* β-Si3N4(0001) with a NH2 coverage of 6.0 nm⁻² and a NH coverage of 6.0 nm⁻², etch step (*N)2(*NH)Si(NH2) + HF(g) + H2O(g) → (*N)(*NH)SiF(NH2) + *NH + H2O(g) (HF breaking the Si-N back bond (to *N), with H2O as the proton's relay), 1.50 nm² slab cell: r2SCAN+rVV10 (remark: not checked against measurements) E_coads of both molecules before reaction (negative if bound) -1.50 eV, overall reaction energy, separated reactants to separated products 0.56 eV, reaction energy from the separated reactants to the separated products, at the best site found -0.41 eV, energy of the adsorbed product state with respect to the separated reactants -0.01 eV
* hydroxylated (0001) surface of α-Al2O3 with a bridging OH coverage of 15.3 per nm², ordered monolayer of the silanetriol C6H7F9O3Si (O-H* + R-Si(OH)3 → O-Si(OH)2R* + H2O, R = 1H,1H,2H,2H-perfluorohexyl), 2.56 × 10¹⁴ molecules/cm², 1 per cell: rev-vdW-DF2 (remark: this kind of calculation missed its lab check; such changes were mostly too negative; the silanes aren't cross-linked) surface-dipole contribution to the work function change on coating (vacuum-level step, no band bending) 0.86 eV
* cubic BN (F-43m) with Sn at 6.25% of the B positions and a dopant density of 5.3 × 10²¹ /cm³, neutral dopants on a regular lattice, r2SCAN cell of the dopant-free crystal, SOC off: r2SCAN (remark: not checked against measurements; the Fermi level is uncertain) Fermi level position above the CBM 0.972 eV
* gaseous Mo(MeCp)(NO), name: (methylcyclopentadienyl)(nitrosyl)molybdenum: binary-encounter-Bethe (BEB) theory on G0W0 levels//ωB97X-D3(BJ) (remark: not checked against measurements; a ground state's spin is unsure) total ionisation cross section σ_ion for 8 eV electrons 0.352 Å², total ionisation cross section σ_ion for 10 eV electrons 1.65 Å², total ionisation cross section σ_ion for 12 eV electrons 3.28 Å², total ionisation cross section σ_ion for 15 eV electrons 5.94 Å², total ionisation cross section σ_ion for 20 eV electrons 11.1 Å², total ionisation cross section σ_ion for 30 eV electrons 18.3 Å²
* alpha-Ga2O3, Si in an interstitial position (Si_i), q = +4, defect density 1×10²⁰ cm⁻³, without phonon-carrier scattering, orientational average: r2SCAN + T-matrix and Boltzmann transport (remark: this method missed its lab check on dopants that give free carriers; the defect's scattering is probably a little low) relative reduction in κph (300 K) 28 %, excess thermal resistivity at 300 K 24 m K/kW
* tetragonal Ta4N5 (#87), Os in solid solution, chemical potentials bounded by the elemental phases or spontaneous vacancy formation, competing compounds not considered: r2SCAN (remark: not checked against measurements) equilibrium interstitial diffusion activation energy Q in the Ta-rich limit, measured from its lowest-energy site 5.70 eV, equilibrium interstitial diffusion activation energy Q in the N-rich limit, measured from its lowest-energy site 6.03 eV
* Cl on O's site in amorphous Ga-Zn oxide (Ga:Zn = 1:1), Fermi level at the conduction band minimum, against ½Cl2 and ½O2: HISS (remark: a learned potential made the glass; not checked against measurements) root-mean-square deviation of the formation energy from its site average, charge +1 0.34 eV
* WSe2, Se knock-on, 2H phase, W coordination 3, 150 atoms, 0 K, r2SCAN+rVV10 a and c, Miller-Bravais recoil direction [-1 0.04 0.96 0.42], 4° from the nearest bond, impact parameter 0.2 Å relative to the W atom 2.5 Å ahead: r2SCAN molecular dynamics maximum kinetic energy of any atom other than the PKA at a recoil energy of 32.6 eV 21.0 eV, maximum kinetic energy of any atom other than the PKA at a recoil energy of 35.7 eV 23.4 eV
* HfZrO4 (Cmmm), interstitial Pd: G0W0 from r2SCAN + r2SCAN relaxation energies (remark: a lower state may be missing; less sure for a partly filled d or f shell; a charge may not be stable; the host's gap may be too narrow; not converged with the cell's size; not checked against measurements) trap level Et − Ev (+2/+1) 2.60 eV, trap level Et − Ev (+1/0) 2.98 eV
* V_O–H complex near the o-HfO2(100)/a-SiO2 interface, at a depth of 0.3 Å in orthorhombic HfO2, measured from interface 1: r2SCAN (remark: one site in one model; a metastable level in HSE06; the passivant doesn't stay bonded at the defect; includes a wider rearrangement of the stack; its depth differs with its charge; the same calculation in HSE06 missed its lab check) Fermi energy, from the orthorhombic HfO2 VBM, at which charge states 0 and -1 are equally stable 2.62 eV
* amorphous In2O3 capped with amorphous HfO2, O vacancy with added S (charge +6; 2.2 Å into the amorphous HfO2 from the interface; nearest its centre are S at 0.0 Å, O at 1.5 Å and O at 1.5 Å) in a stack: PBEsol on HSE06 geometries (remark: atoms' shifts narrowly missed their lab check; one small model of the interface; includes a wider rearrangement of the stack) defect-induced Hf 4f core-level binding energy shift (initial-state approximation, single atom at 3.1 Å from the defect centre, higher-valued of 2 groups there) 1.06 eV, change in O 1s binding energy on introducing the defect (initial-state model, single atom, lower in value of 2 kinds of site 3.2 Å from the defect centre) 0.86 eV, defect-induced O 1s core-level binding energy shift (initial-state approximation, single atom at 3.2 Å from the defect centre, higher-valued of 2 groups there) 0.95 eV, defect-induced initial-state Hf 4f core-level shift for one atom 3.3 Å from the defect center 0.58 eV, change in O 1s binding energy on introducing the defect (initial-state model, single atom, lower in value of 2 kinds of site 3.4 Å from the defect centre) 0.11 eV, defect-induced O 1s core-level binding energy shift (initial-state approximation, single atom at 3.4 Å from the defect centre, higher-valued of 2 groups there) 1.12 eV
* bare Al(111), band of the symmetric C-H stretch of CH3 bonded to Si (3 modes per cell) at the reacting site before the step SiMe3* → SiMe2* + Me* (earlier: SiMe3(NMe2) dissociates at its bond to NMe2), 1.1 nm² cell: PBEsol (remark: such values missed their lab check in r2SCAN+rVV10) ω_harm (intensity-weighted mean) 2930 cm⁻¹
* 3C-SiC (#216), Mg on the Si site (MgSi), 3C polytype, charge 0, spin 1, about C3v symmetry, nucleus: C with 3 Si at 1.84 to 1.86 Å and 1 Mg at 2.14 Å, with the most spin, mean of 3 alike: PBEsol on HSE06 geometries A_iso(¹³C) 11.9 MHz, ¹³C anisotropic hyperfine parameter b (A∥ = a + 2b) 15.3 MHz, site spin magnetisation (Voronoi-cell integration) 0.337 electrons
* an adlayer of atomic Ni on Al-terminated Ni2Al3(10-11), 1.21 nm² cell: rev-vdW-DF2 work function of the adsorbate-covered surface at 20.7 per nm² 5.14 eV, Bader net charge per adsorbed species (mean) at 20.7/nm² -0.52 e
* reaction Ti(N(CH3)2)3Cp(g) + 5/2 SiH2Cl2(g) → TiSi2(s) + CpH(g) + 3 CH3NCH2(g) + 1/2 SiCl2(g) + 3/2 H2(g) + 4 HCl(g): ωB97M(2) with measured sublimation enthalpies and rev-vdW-DF2's formation energy of the solid (remark: the same calculation in ωB97M-V missed its lab check) ΔH(298 K) of reaction 7.25 eV
* uncovered (110) face of molybdenum, surface Mo atom (bonded to 10 Mo, and to C of the adsorbate; 0.1 Å above the adsorbate-free surface's top heavy atom) beside intact adsorbed CF3, 0.89 nm⁻² coverage: r2SCAN on r2SCAN+rVV10 geometries net Bader charge of the molybdenum atom in the ground state 0.21 e, q_Bader(Mo) with the core hole (hole charge included) -0.25 e